Computed values

Crystal; Symmetry; Theory; Remark; Energy relative to the P42/mnm ordering [meV/atom]
MgSb2O6; P-42_1m; DFT (r2SCAN); -; 145.7
Al2TeO6; Cmmm; DFT (r2SCAN); doubtful: it includes the strain energy of another functional's geometry; 88.77
MgAs2O6; Cmmm; DFT (r2SCAN); doubtful: it includes the strain energy of another functional's geometry; 39.17
Li2MnF6; Cmmm; PBE+U; doubtful: it includes the strain energy of another functional's geometry; 107.1